First-principles data

According to ωB97M-V/SMD//B3LYP-D4, the intermediate in the aqueous oxidation of the Si-H bond of Si(SiH3)F2-H (a cluster model of silicon) by H2O2 with F⁻ (3 further explicit waters, etchant at 1 mol/L, its parts already together, multistep oxidation; at this point: adduct) has a WBI of the Si–H bond to the leaving group of 0.83, an IAO charge on the central Si atom of 1.31 e, an IAO charge on the leaving H of -0.22 e and a Wiberg index of the Si–O bond just formed of 0.51.
According to ωB97M-V/SMD//B3LYP-D4, the first transition state in the aqueous cleavage of the Si-H bond of SiH2(OH)-H by water (3 further explicit waters, in pure water, associative path; at this point: Si-O forms and 2 H transfers) has a WBI of the Si–H bond to the leaving group of 0.90, an IAO charge on the central Si atom of 1.01 e, an IAO charge on the leaving H of -0.21 e and a Wiberg bond index of the forming Si–O bond of 0.46.
At the ωB97M-V/SMD//B3LYP-D4 level, the first transition state in the aqueous cleavage of the Si-H bond of Si(SiH3)3-H (a cluster model of silicon) by F⁻ (4 further explicit waters, etchant at 1 mol/L, associative path; at this point: Si-F forms) shows a WBI of the Si–H bond to the leaving group of 0.92, an IAO charge on the central Si atom of 0.24 e, an IAO charge on the leaving H of -0.13 e and a Wiberg bond index of the forming Si–F bond of 0.18.
According to ωB97M-V/SMD//B3LYP-D4, the first transition state in the aqueous cleavage of the Si-H bond of SiH2(NH2)-H (a cluster model of hydrogen-rich nitride or polysilazane) by F⁻ (3 further explicit waters, etchant at 1 mol/L, associative path; at this point: Si-F forms) has a WBI of the Si–H bond to the leaving group of 0.91, an IAO charge on the central Si atom of 0.95 e, an IAO charge on the leaving H of -0.19 e and a Wiberg bond index of the forming Si–F bond of 0.14.
According to ωB97M-V/SMD//B3LYP-D4, the transition state in the aqueous cleavage of the Si-H bond of Si(GeH3)3-H (a cluster model of SiGe) by water (helped by H3PO4) (3 further explicit waters, etchant at 1 mol/L, direct path with no adduct; at this point: Si-O forms, Si-H breaks and 4 H transfers) has a WBI of the Si–H bond to the leaving group of 0.40, an IAO charge on the central Si atom of 0.35 e, an IAO charge on the leaving H of -0.22 e and a Wiberg bond index of the forming Si–O bond of 0.33.
At the ωB97M-V/SMD//B3LYP-D4 level, the transition state in the aqueous oxidation of the Si-H bond of Si(SiH3)3-H (a cluster model of silicon) by peracetic acid (3 further explicit waters, etchant at 1 mol/L, one-step oxidation; at this point: Si-O forms, H-O forms, Si-H breaks, O-O breaks and H transfer) shows a WBI of the Si–H bond to the leaving group of 0.66, an IAO charge on the central Si atom of 0.34 e, an IAO charge on the leaving H of -0.10 e and a Wiberg bond index of the forming Si–O bond of 0.42.
At the ωB97M-V/SMD//B3LYP-D4 level, the first transition state in the aqueous cleavage of the Si-H bond of Si(SiH3)3-H (a cluster model of silicon) by OH⁻ (1 further explicit water, etchant at 1 mol/L, associative path; at this point: Si-O forms) shows a WBI of the Si–H bond to the leaving group of 0.82, an IAO charge on the central Si atom of 0.14 e, an IAO charge on the leaving H of -0.24 e and a Wiberg bond index of the forming Si–O bond of 0.18.
According to ωB97M-V/SMD//B3LYP-D4, the first transition state in the aqueous oxidation of the Si-H bond of Si(SiH3)(OH)2-H (a cluster model of silicon) by H2O2 with HCl (3 further explicit waters, etchant at 1 mol/L, its parts already together, multistep oxidation; at this point: Si-O forms and 2 H transfers) has a WBI of the Si–H bond to the leaving group of 0.86, an IAO charge on the central Si atom of 1.16 e, an IAO charge on the leaving H of -0.18 e and a Wiberg bond index of the forming Si–O bond of 0.41.